NaO<sub>4</sub>I (No. 15), magnesium on the sodium site, 1-in-4 replacement | PET-OMAD-S (machine-learned potential) | substitution energy: -1.7 eV
TaSe2 (P-6m2), Mg substituting for Ta (site 3 of 3), 1 in 16 | SevenNet-l3i5 (machine-learned potential) (remark: doubtful: it includes the strain energy of another functional's geometry) | substitution energy: 0.6 eV
Y<sub>4</sub>FeGe<sub>8</sub> (No. 25), gallium on the germanium site (site 1 of 8), 1-in-16 replacement | PET-OMat-S (machine-learned potential) | substitution energy: 0.1 eV
SrZnO<sub>2</sub> (No. 152), nitrogen on the oxygen site, 1-in-18 replacement | r²SCAN | substitution energy: 4.9 eV
ZrSeTe, bismuth on the selenium site in a sheet, 1-in-12 replacement | rev-vdW-DF2 (remark: doubtful: it includes the strain energy of another functional's geometry) | substitution energy: 2.1 eV
V<sub>4</sub>Ni<sub>5</sub> (No. 139), zinc on the nickel site (next to 8 Ni and 4 V), 1-in-15 replacement | GGA-PBEsol | substitution energy: 0.3 eV
TaW<sub>3</sub>S<sub>7</sub>Te (No. 1), chlorine on the sulfur site (site 3 of 7), 1-in-14 replacement | optB88-vdW (remark: doubtful: it includes the strain energy of another functional's geometry) | substitution energy: -0.2 eV
Sn<sub>2</sub>GeS<sub>3</sub>Se<sub>3</sub> (No. 156), antimony on the selenium site (site 2 of 3), 1-in-12 replacement | HSE06+D3(BJ) | substitution energy: 1.6 eV
CdSnO<sub>3</sub> (No. 62), gold on the cadmium site, 1-in-8 replacement | r²SCAN+rVV10 (remark: doubtful: it includes the strain energy of another functional's geometry) | substitution energy: 4.1 eV
MnGaGe (No. 129), copper on the germanium site, 1-in-8 replacement | rVV10 (remark: doubtful: it includes the strain energy of another functional's geometry) | substitution energy: 0.0 eV
Ti<sub>2</sub>GaC MAX phase (No. 194), platinum on the gallium site, 1-in-8 replacement | optB88-vdW (remark: doubtful: it includes the strain energy of another functional's geometry) | substitution energy: 0.0 eV
SiC (No. 156), lithium on the silicon site (site 5 of 5), 1-in-35 replacement | r²SCAN | substitution energy: 5.5 eV